With r2SCAN+rVV10, we obtain for K3LiPa3S8 [R-3m] a mean Bader basin volume (K) of 21.6 Å³, a mean Bader basin volume (Li) of 4.2 Å³, a mean Bader basin volume (Pa) of 20.2 Å³ and a mean Bader basin volume (S) of 34.7 Å³.
Calculations on sodium cobalt oxide (Na4CoO4) [P-1, No. 2] with r2SCAN+U yield a mean Bader basin volume (Na) of 8.9 Å³, a mean Bader basin volume (Co) of 9.5 Å³ and a mean Bader basin volume (O) of 19.0 Å³.
With r²SCAN, we obtain for cobalt nickel indium boride (CoNi2InB) [P4/mmm, No. 123] a mean Bader basin volume (Co) of 11.6 Å³, a mean Bader basin volume (Ni) of 11.7 Å³, a mean Bader basin volume (In) of 15.7 Å³ and a mean Bader basin volume (B) of 7.5 Å³.
Calculations on the Y-Ga compound YGa [Cmcm, No. 63] with r²SCAN yield a mean Bader basin volume (Y) of 18.0 Å³ and a mean Bader basin volume (Ga) of 29.8 Å³.
Calculations on MnIn(BO3)2 [P-1] with r2SCAN+U yield a mean Bader basin volume (Mn) of 7.9 Å³, a mean Bader basin volume (In) of 11.4 Å³, a mean Bader basin volume (B) of 1.5 Å³ and a mean Bader basin volume (O) of 12.6 Å³.
Calculations on the Mg-Pd-Sn compound Mg4PdSn [C2/c, No. 15] with r²SCAN yield a mean Bader basin volume (Mg) of 8.9 Å³, a mean Bader basin volume (Pd) of 39.7 Å³ and a mean Bader basin volume (Sn) of 55.4 Å³.
Calculations on the Ta-W-Fe compound Ta2WFe [P4/mmm, No. 123] with r²SCAN yield a mean Bader basin volume (Ta) of 14.9 Å³, a mean Bader basin volume (W) of 18.6 Å³ and a mean Bader basin volume (Fe) of 14.6 Å³.
With r²SCAN, we obtain for TaNb12Au3 [Pmmm] a mean Bader basin volume (Ta) of 19.8 Å³, a mean Bader basin volume (Nb) of 16.4 Å³ and a mean Bader basin volume (Au) of 23.1 Å³.